Calculated properties

a Ga2Se3 monolayer (α-In2Se3 prototype) (fixed-cell homogeneous polarization reversal path at a biaxial strain of +4%) was studied in PBEsol (remark: not checked against measurements), where its switching barrier equals 39.53 meV per 5-atom cell.
Within PBEsol in Quantum ESPRESSO on VASP's geometries, monolayer In2Se3 with the α-In2Se3-type structure (uniform polarization reversal at fixed lattice) (remark: not checked against measurements) is found to have a switching barrier of 40.99 meV per 5-atom cell.
Within PBEsol, an In2S3 monolayer (α-In2Se3 prototype) (fixed-cell homogeneous polarization reversal path at a biaxial strain of +1%) (remark: not checked against measurements) is found to have a switching barrier of 38.47 meV per 5-atom cell.
an α-In2Se3-type monolayer of Ga2S3 (at +2% biaxial strain, uniform polarization reversal at fixed lattice) was studied in r²SCAN (remark: not checked against measurements), where its switching barrier equals 33.49 meV per 5-atom cell.